{"compound": "CsK2Ag3As2", "space_group": "R-3m, no. 166", "method": "r2SCAN+rVV10", "energy of formation [eV/atom]": -0.45}
{"compound": "InTeS", "space_group": "P21, no. 4", "method": "r2SCAN+rVV10", "volume [Å³/atom]": 31.2}